* wurtzite aluminum nitride (space group P6_3mc), B_Al–Hf_Al pair, charge -1, atom: B with 3 N at 1.66 to 1.67 Å, 1 Al at 2.32 Å and 1 Hf at 2.35 Å, part of the defect: HSE06 ΔSCF on r²SCAN geometries (remark: such values missed their lab check, which had only other elements; the ground state's spin is unsure) B 1s BE shift referenced to the boron-on-aluminum defect with charge 0 -2.82 eV
* intermediate in the aqueous cleavage of the Ge-Ge bond of GeH(GeH3)(OH)-GeH3 (a cluster model of germanium) by water (helped by H3PO4), 3 further explicit waters, etchant at 1 mol/L, direct path with no adduct; at this point: with the bond broken and a new group on the center: B3LYP-D4/C-PCM Ge–Ge distance to the leaving group 7.982 Å
* Ta2AlC (space group P63/mmc), Cd migration by the interstitial mechanism: RPBE on r²SCAN geometries (remark: not checked against measurements) barrier to migration parallel to the (001) plane 0.22 eV, upper bound on the barrier to 3D long-range migration, E_m 10.84 eV, formation energy of the highest transition state for Cd migration, referenced to bulk Cd 3.40 eV
* tantalum nitride (space group P-6m2), solute Cr atoms, rich limits set by the pure elements or spontaneous vacancies, ignoring other compounds: PBEsol on r²SCAN geometries (remark: not checked against measurements) Q_int (equilibrium, Ta-rich, from the most stable site) 9.83 eV, Q_int (equilibrium, N-rich, from the most stable site) 12.49 eV
* CH3OH(ad) → CH3O(ad) + H(ad) on EtCp/Mo(110) (EtCp precoverage 2.3 × 10¹⁴ cm⁻²), 1.75 nm² cell: optB88-vdW//rev-vdW-DF2 (remark: the same calculation in rev-vdW-DF2 missed its lab check on clean surfaces' barriers; it binds differently on the clean surface; the clean surface's cell may differ in width) E_TS(covered) − E_TS(clean), both relative to the gas phase 0.46 eV
* thermal ALD of CuAl2 on Al-terminated θ-CuAl2(001) from Cu(hfac)(cod), then Al(CH3)3, then H2, doses: 10 Pa for 2 s then 100 Pa for 10 s then 100 Pa for 10 s, with 5 s purges, cod: 1,5-cyclooctadiene, hfac: hexafluoroacetylacetonate: a mean-field microkinetic model on optB88-vdW//rev-vdW-DF2 (worse than guessing on published processes) (remark: this model missed its lab check; the precursor already loosens a ligand as it lands; the model has no sink for the precursor's carbon, so any that stays limits growth; saturation is unsure, as dense layers rebuild the surface; the cycles deposit an excess of the co-reactant's metal, with solid Al2O3 favoured; the co-reactant alone keeps depositing its own metal) net per-cycle Al growth at 400 °C 2.8 atoms/nm², net per-cycle Cu growth at 400 °C 0.00 atoms/nm²
* thermal atomic layer deposition of Mo2N from MoCl5 followed by N2H4 on the Mo/N-terminated (001) surface of β-Mo2N, doses: 10 Pa for 2 s then 100 Pa for 10 s, with 5 s purges: a mean-field microkinetic model on r²SCAN+rVV10//rev-vdW-DF2 (worse than guessing on published processes) (remark: this model missed its lab check; the model lacks some of a nitride's states, so a lack of growth may be false; saturation is unsure, as dense layers rebuild the surface; no growth of Mo2N; that may be false, as this functional puts deposition too far uphill) net per-cycle Mo growth at 300 °C 0.00 atoms/nm², net per-cycle N growth at 300 °C 0.00 atoms/nm², net per-cycle Mo growth at 400 °C 0.00 atoms/nm², net per-cycle N growth at 400 °C 0.00 atoms/nm²
* Ga2O3 in the amorphous state, O atom (bonded to 3 Ga; 3.86 Å from the defect) at interstitial H (charge -1; as a hydroxyl; nearest metals Ga at 2.4 Å, Ga at 2.5 Å, Ga at 2.8 Å, Ga at 3.0 Å and Ga at 3.0 Å): DFT-r2SCAN (remark: such values missed their lab check; a learned potential made the glass; metals trap two of the electrons; includes a lasting rearrangement of the glass) C_Q(¹⁷O) 6.03 MHz, electric field gradient asymmetry parameter 0.32
* amorphous In-Ga-Zn oxide (In:Ga:Zn = 4:1:1), Zn atom (bonded to 4 O at 1.88 to 2.00 Å), defect-free, quenched sample 5: r²SCAN with semicore states (remark: such values missed their lab check; a learned potential made the glass) ⁶⁷Zn quadrupole coupling constant (C_Q) -19.9 MHz
* HfZrO4 (space group P-1), Ce on Hf's site, an ordered alloy: G0W0 from r²SCAN + r²SCAN relaxation energies (remark: less sure for a partly filled d or f shell; the host's gap may be too narrow; not converged with the cell's size; not checked against measurements) charge-state transition level (-1/0) referenced to the VBM 3.62 eV
* ordered Ga0.5Al0.5Sb (space group P-4m2), Pt_Ga center, an ordered alloy: DFT-HSE06 (remark: a lower state may be missing; a charge may not be stable) max. stable charge state q 1 e
* diamond-cubic germanium (space group Fd-3m), Mn_i center, at the measured lattice, charge +2, spin 5/2, about Td symmetry, nucleus: Mn with 10 Ge at 2.57 to 2.88 Å, part of the defect and with the most spin: DD-PBE0 on HSE06 geometries (remark: transition-metal guests' couplings missed their lab check; the orbital term is left out, and may be large) isotropic hyperfine constant a of ⁵⁵Mn -72.8 MHz, ⁵⁵Mn anisotropic hyperfine coupling b (A∥ = a + 2b) 0.00 MHz
* gaseous Ru(EtCp)Me(CO)2, name: dicarbonyl(ethylcyclopentadienyl)(methyl)ruthenium: G0W0@ωB97X-D3(BJ)//ωB97X-D3(BJ) (remark: not checked against measurements) binding energy of occupied level 7 counted down from the HOMO, degenerate levels counted once 12.6 eV, binding energy of occupied level 8 counted down from the HOMO, degenerate levels counted once 12.7 eV, binding energy of occupied level 9 counted down from the HOMO, degenerate levels counted once 13.1 eV, binding energy of occupied level 10 counted down from the HOMO, degenerate levels counted once 13.5 eV, binding energy of occupied level 11 counted down from the HOMO, degenerate levels counted once 13.6 eV, binding energy of occupied level 12 counted down from the HOMO, degenerate levels counted once 14.1 eV
* zinc sulfide (space group P6_3mc), wurtzite structure, in tension along [2-1-10], other stresses relaxed: DFT-r2SCAN lateral strain normal to both the tensile axis and [0001] at 15% elongation -6.5 %, lateral strain normal to both the tensile axis and [0001] at 17.5% elongation -7.6 %, lateral strain normal to both the tensile axis and [0001] at 20% elongation -8.9 %, lateral strain normal to both the tensile axis and [0001] at 22.5% elongation -10.2 %, lateral strain normal to both the tensile axis and [0001] at 25% elongation -11.5 %, lateral strain normal to both the tensile axis and [0001] at 27.5% elongation -12.9 %
* As diffusion along the Σ11 (113)[1-10] symmetric tilt grain boundary in fcc Ir: RPBE (remark: the same calculation in r2SCAN missed its lab check; may depend on the cell's width) E_m of the substitutional As–Ir vacancy pair along [33-2] 2.33 eV
* zinc blende AlN co-doped with 12.5% Zn and 12.5% Ge on the cation sites, stress-free, one quasi-random Al36Zn6Ge6N48 cell: r²SCAN+rVV10 average Bader charge per Al atom 2.49 e, average Bader charge per Ge atom 2.05 e, average Bader charge per Zn atom 1.08 e, average Bader charge per N atom -2.26 e
* hydrogen-terminated silicon (110) surface (one H per topmost atom) after uptake of 0.8 HF per square nanometer, recoil ejection of F from the surface, kick along the outward normal to the F atom, which has 1 F-Si bond to the surface and is outermost, 1.25 nm² cell at 0 K, one trajectory after a recoil of 7.243 eV: r²SCAN molecular dynamics max. F restoring force 3.85 eV/Å, displacement of F along the outward surface normal at the maximum restoring force 0.45 Å, off-normal flight angle at the point of F escape 17 deg, in-plane E_k of the F recoil as it escapes the surface 0.08 eV, E_k(slab) when the F gets clear of the surface 0.32 eV, displacement of the most displaced slab atom as the fluorine atom clears the surface 1.22 Å
* SiH3Cl on Ru/Si-terminated CsCl-type RuSi(110) precovered with 14.4 Si atoms per square nanometre, 0.97 nm² cell: rev-vdW-DF2 (remark: this method missed its lab check on clean surfaces) surface binding energy of the adsorbate, E_b (negative if bound) -0.32 eV
* O3≡Si• dangling bond near the SiO2/Si(110) interface, 4.3 Å into the amorphous SiO2 from interface 2, total charge 0, reaction: Si-H + HF → Si-F + H2: r²SCAN+rVV10 (remark: one path at one site in one model; not checked against measurements) back-reaction barrier, E_b,rev 2.57 eV
* water-induced In–N bond scission in aqueous InCl2(H2O)-NHIn(OH)2(H2O) (a molecular model of InN), 3 further explicit waters, in pure water, hydrolysis: LC-ωPBE-D3(BJ)/SMD//B3LYP-D4 (remark: this method missed its lab check; the change with temperature is unreliable; the metal has fewer neighbors than in many solids, so may react far more easily than its film; the metal may hold too few waters; ωB97M-V's barriers on metals are below measured ones; forms with a further bridge, which can be much lower, were left out) decadic logarithm of the Eyring–Polanyi rate per bond in s⁻¹ at 80 °C in neat water 3.4, decadic logarithm of the Eyring–Polanyi rate per bond in s⁻¹ at 160 °C in neat water 5.1
* Ti on Hf's site near the interface of monoclinic HfO2(001) on amorphous SiO2, 0.8 Å into the monoclinic HfO2 from interface 2, at a site bonded to 7 O: TASK (remark: one site in one model; the same calculation in HSE06 missed its lab check) U_eff (q = -1) 1.95 eV
* ZnTe (F-43m) with a substitutional gallium concentration of 1.1×10²¹ cm⁻³ (6.25% of the zinc sublattice), periodic array of neutral dopants, at the undoped r2SCAN+rVV10 lattice, no spin-orbit coupling: DFT-r2SCAN (remark: not checked against measurements; its carriers are neither clearly free nor bound) calculated mean energy of the majority-spin Ga s level in the gap above the valence band edge 1.59 eV, calculated lowest energy of the majority-spin Ga s-like state in the forbidden gap, measured from the valence-band maximum 1.33 eV, calculated E_top(Ga s, majority spin, in gap) − E_VBM 1.68 eV, filling fraction of the majority-spin Ga s state in the bandgap 96 %, on-site Ga contribution to the majority-channel Ga s state in the forbidden gap 30 %
* diamond (carbon), O_C–v_C pair, net spin 1 μB at charge +1 and 2 μB at charge 0: DD-r²SCAN (remark: may be a broken-symmetry spin state) configuration-coordinate difference ΔQ between the q = +1 and q = 0 equilibrium geometries 0.36 amu^½ Å, ΔR_max between charge states +1 and 0 0.05 Å
* 4H-silicon carbide, B_Si–Sc_Si pair, 4H polytype, charge -1, spin 1/2, on the hexagonal site of Si and the quasi-cubic site of Si, about Cs symmetry, nucleus: C with 1 B at 1.74 Å and 3 Si at 1.89 Å, 2.71 Å from the atom with the most spin, mean of 2 alike: PBEsol on HSE06 geometries isotropic ¹³C hyperfine coupling constant 13.0 MHz, dipolar part of the ¹³C hyperfine interaction, (A∥ − A_iso)/2 3.25 MHz, integrated spin magnetization in the atom's Voronoi volume 0.030 electrons